DFT results

With DFT-HSE06, we obtain for neutral strontium on the platinum site in SrCa$_3$Pt (Pm-3m) (40 atoms per supercell) a density of electronic states g(E) within roughly 0.4 eV on either side of the Fermi level of 0.591 states/eV per atom. Calculations on a neutral Cu vacancy in AgCu2Al2 (P4/mbm) (40-atom cell) with DFT-PBEsol yield a density of electronic states g(E) within roughly 0.4 eV on either side of the Fermi level of 0.267 states/eV per atom. With vdW-DF-C09, we obtain for neutral silicon on the gold site (site 4 of 4) in Ca$_3$Au$_8$Si$_3$ (P-1) (28 atoms per supercell) a density of electronic states g(E) within roughly 0.4 eV on either side of the Fermi level of 0.348 states/eV per atom. Calculations on silver at the indium position in Pd$_4$In$_3$ (R-3) (1 out of 12) with DFT-HSE06 yield a density of electronic states g(E) within roughly 0.4 eV on either side of the Fermi level of 0.315 states/eV per atom. Calculations on P substituting for S in Rb2CoS2 (Ibam) (5% P) with DFT-PBEsol (remark: not the ground state) yield a density of electronic states g(E) within roughly 0.4 eV on either side of the Fermi level of 0.599 states/eV per atom, a degree of spin polarisation around E$_F$ of -60.26 %, a net magnetic moment of the simulation cell (spin only) of 26.93 μ_B and a largest on-site spin moment of 2.164 μ_B. Calculations on WVS3Te (P3m1, no. 156) with SCAN+rVV10 yield a density of electronic states g(E) within roughly 0.4 eV on either side of the Fermi level of 0.220 states/eV per atom, a degree of spin polarisation around E$_F$ of -5.39 % and a largest on-site spin moment of 1.191 μ_B. Calculations on a neutral vacancy on the copper sublattice in MgCu$_2$Zn$_{10}$ (P-1) (26 atoms per supercell) with DFT (LDA) yield a density of electronic states g(E) within roughly 0.4 eV on either side of the Fermi level of 0.298 states/eV per atom. With DFT-PBEsol, we obtain for TaMn$_4$Ga (F-43m) a density of electronic states g(E) within roughly 0.4 eV on either side of the Fermi level of 1.151 states/eV per atom, a degree of spin polarisation around E$_F$ of 26.98 % and a largest on-site spin moment of 0.669 μ_B. With DFT-r2SCAN, we obtain for Pd$_{14}$AuBi (P4/mmm) a density of electronic states g(E) within roughly 0.4 eV on either side of the Fermi level of 1.306 states/eV per atom. Calculations on D011 NiAl$_3$ with BLYP yield a density of electronic states g(E) within roughly 0.4 eV on either side of the Fermi level of 0.289 states/eV per atom. With SOGGA, we obtain for a neutral Mg vacancy in BaCaMgZn (F-43m) (32-atom cell) a density of electronic states g(E) within roughly 0.4 eV on either side of the Fermi level of 0.861 states/eV per atom. With DFT-HSE06, we obtain for Ru substituting for Fe (next to 4 Fe and 8 Pd) in Fe3Pd4Ni (C2/m) (1 in 12) (remark: doubtful: the cell isn't fully relaxed) a density of electronic states g(E) within roughly 0.4 eV on either side of the Fermi level of 0.317 states/eV per atom, a degree of spin polarisation around E$_F$ of -38.30 %, a net magnetic moment of the simulation cell (spin only) of 48.19 μ_B and a largest on-site spin moment of 3.621 μ_B. Calculations on Mg$_3$Pd$_2$Ag$_3$ (P-62m) with HSE03 yield a density of electronic states g(E) within roughly 0.4 eV on either side of the Fermi level of 0.294 states/eV per atom. With r²SCAN+D3(BJ), we obtain for neutral hydrogen at an interstitial site in Hf$_3$S$_4$Te$_2$ (P-3m1) (36 atoms per supercell) a density of electronic states g(E) within roughly 0.4 eV on either side of the Fermi level of 0.235 states/eV per atom. With r²SCAN+SOC, we obtain for bismuth at the molybdenum position in A15 Mo$_3$Al (1 out of 24) a density of electronic states g(E) within roughly 0.4 eV on either side of the Fermi level of 0.517 states/eV per atom. Calculations on cadmium at the zinc position in Sc$_4$RhNi$_2$Zn (R-3m) (1 out of 4) with DFT-HSE06 yield a density of electronic states g(E) within roughly 0.4 eV on either side of the Fermi level of 0.475 states/eV per atom. Calculations on a neutral vacancy on the calcium sublattice in Ca$_2$Pt$_3$Zn (R-3m) (24 atoms per supercell) with DFT-PBEsol yield a density of electronic states g(E) within roughly 0.4 eV on either side of the Fermi level of 0.406 states/eV per atom. With N12, we obtain for nickel at the zinc position in Hf$_4$ZnInN$_2$ (P-6m2) (1 out of 4) a density of electronic states g(E) within roughly 0.4 eV on either side of the Fermi level of 0.391 states/eV per atom. With HISS, we obtain for tungsten at the titanium position in TiMo$_2$Si$_2$C$_5$ (R3m) (1 out of 4) a density of electronic states g(E) within roughly 0.4 eV on either side of the Fermi level of 0.244 states/eV per atom. With HSE12s, we obtain for Pb substituting for Al (site 3 of 3) in RuNi4Al5 (P4/mmm) (1 in 20) a density of electronic states g(E) within roughly 0.4 eV on either side of the Fermi level of 0.283 states/eV per atom. With DFT-PBEsol, we obtain for Pt$_{12}$HfIn$_7$ (P3m1) (intermediate defect pair) a density of electronic states g(E) within roughly 0.4 eV on either side of the Fermi level of 0.243 states/eV per atom. With DFT-HSE06, we obtain for Mg$_2$Sc$_2$Ag$_3$ (R-3m) a density of electronic states g(E) within roughly 0.4 eV on either side of the Fermi level of 0.455 states/eV per atom. With DFT-r2SCAN, we obtain for CaYLi2Pb2 (C2/m) a density of electronic states g(E) within roughly 0.4 eV on either side of the Fermi level of 0.382 states/eV per atom. With optB88-vdW, we obtain for cobalt at the platinum position (4-fold site) in Ba$_2$Pt$_3$CuGe$_4$ (C222) (1 out of 9) a density of electronic states g(E) within roughly 0.4 eV on either side of the Fermi level of 0.548 states/eV per atom.